Simulation summary

formula & space group & functional & result \\
\hline
zinc iodate & P2_1, No. 4 & r2SCAN & average Zn Bader charge 1.46 e; average I Bader charge 2.72 e; average O Bader charge -1.15 e \\
HfTi2Ni3PdAs4 & Pm & r2SCAN & G 68.5 GPa; elastic modulus 178 GPa; Poisson ratio (ν) 0.30; theoretical density 8.37 g/cm³; bulk modulus of elasticity 147 GPa; universal elastic anisotropy index 0.12 \\